Calculated properties

Cs<sub>2</sub>Rb<sub>2</sub>NaLi<sub>3</sub>S<sub>4</sub> in Fmm2
functional: AM05
formation energy per atom: -1.09 eV atom⁻¹

MnFeNiGa in F-43m
functional: DFT-HSE06
remark: doubtful
formation energy per atom: -0.05 eV atom⁻¹

Ti<sub>3</sub>Ni<sub>2</sub>Ag<sub>3</sub> in P-62m
functional: r²SCAN+rVV10
formation energy per atom: -0.14 eV atom⁻¹

In<sub>2</sub>GaBSb<sub>2</sub>P<sub>2</sub> in Pmm2
functional: DFT-PBEsol
formation energy per atom: 0.10 eV atom⁻¹

ZrNbCN in P2<sub>1</sub>/m
functional: PET-OMat-S (machine-learned potential)
formation energy per atom: -1.12 eV atom⁻¹

Hf<sub>3</sub>TiTa<sub>4</sub>Ge<sub>4</sub> in I4mm
functional: AM05
remark: doubtful: it includes the strain energy of another functional's geometry
formation energy per atom: -0.57 eV atom⁻¹

Fr<sub>4</sub>BiAsSb<sub>4</sub> in Fmm2
functional: DFT-r2SCAN
formation energy per atom: -0.46 eV atom⁻¹

Ta<sub>2</sub>W<sub>2</sub>Cu in I4/mmm
functional: DFT-r2SCAN
formation energy per atom: 0.06 eV atom⁻¹

WAlSe4 in Cmmm
functional: DFT-PBEsol
formation energy per atom: -0.30 eV atom⁻¹

Ni4NbWAl6 in C2/m
functional: PET-OMat-S (machine-learned potential)
formation energy per atom: -0.37 eV atom⁻¹

Ga<sub>3</sub>AlPN<sub>3</sub> in Pm
functional: MACE-MPA-0 (machine-learned potential)
formation energy per atom: -0.50 eV atom⁻¹

Sc<sub>4</sub>IrAg<sub>3</sub> in P4/mmm
functional: DFT-PBEsol
formation energy per atom: -0.48 eV atom⁻¹

A15 Ti3Hg in Pm-3n
functional: DFT-HSE06
formation energy per atom: -0.13 eV atom⁻¹

GaAl4As3N2 in R3m
functional: PET-OMAD-S (machine-learned potential)
formation energy per atom: -0.35 eV atom⁻¹

KMg<sub>2</sub>BO<sub>3</sub>Cl<sub>2</sub> in R32
functional: DFT-HSE06
formation energy per atom: -2.50 eV atom⁻¹

LaPdZn<sub>2</sub>Al in Imm2
functional: AM05
remark: doubtful: it includes the strain energy of another functional's geometry
formation energy per atom: -0.49 eV atom⁻¹

CsBaF<sub>3</sub> in R3c
functional: DFT-HSE06
formation energy per atom: -3.47 eV atom⁻¹

Mg<sub>3</sub>N<sub>2</sub> in P6<sub>3</sub>/mmc
functional: MACE-MPA-0 (machine-learned potential)
formation energy per atom: -0.73 eV atom⁻¹
experimental value: Mg3N2 (Ia-3): formation enthalpy -461.2 kJ/mol (298 K)

Sc4RuAg3 in P4/mmm
functional: DFT-PBEsol
formation energy per atom: -0.40 eV atom⁻¹

LaRh2Zn3 in P6/mmm
functional: DFT-PBEsol
formation energy per atom: -0.51 eV atom⁻¹

IrPtNi<sub>2</sub>Ge<sub>2</sub> in P4mm
functional: MS-B86bl
remark: doubtful: it includes the strain energy of another functional's geometry
formation energy per atom: -0.30 eV atom⁻¹

SrMnRhAs<sub>2</sub> in F222
functional: DFT (LDA)
remark: doubtful: it includes the strain energy of another functional's geometry
formation energy per atom: -0.68 eV atom⁻¹

Ca<sub>2</sub>Rh<sub>3</sub>In in R-3m
functional: PET-OMat-S (machine-learned potential)
formation energy per atom: -0.46 eV atom⁻¹

TiTaAl<sub>6</sub> in C2/m
functional: DFT (LDA)
remark: doubtful: it includes the strain energy of another functional's geometry
formation energy per atom: -0.38 eV atom⁻¹